DFT results

- pristine hexagonal La$_{2}$O$_{3}$(0001), F atom (in F4S; bonded to S; F-S 1.58 Å) of reacted SF6 (split into F4S (on La) and 2 × F (on La)), coverage 0.83 per nm²: r2SCAN on r2SCAN+rVV10 geometries (remark: other products may be lower) Bader charge of F (ground state) -0.67 e